surface reaction between RuCl₂(CO)₃* and AlH₃* giving RuCl(CO)₃* and AlH₃Cl* on ruthenium (0001) / r²SCAN+rVV10//rev-vdW-DF2 (remark: this method puts whole depositions too far uphill) / reaction energy with each species adsorbed separately: -1.41 eV